Simulation summary

Al2 Hf1 O6 Sr1 in Imm2, No. 44 was studied in PBE, where its average electron effective mass equals 1.12 m0.